Calculated properties

compound & case & functional & remark & frequency up to which the spectral thermal conductivity integrates to 50% of κ$_{lat}$ [THz] & MFP below which phonons contribute 50% of the lattice thermal conductivity [nm] \\
\hline
B4 zinc oxide & Fe interstitial defect, charge +2, 4 unpaired electrons, no free-carrier scattering, 1e20 defects/cm³, 300 K, relaxation-time approximation & PBEsol (partly with r²SCAN force constants) + T-matrix and Boltzmann transport & the same calculation in r2SCAN missed its lab check on dopants that give free carriers; the defect's scattering is probably a little low; leaves out scattering by the defect's spin or reorientation; sensitive to a small gap between the defect's levels & 1.8 & 98 \\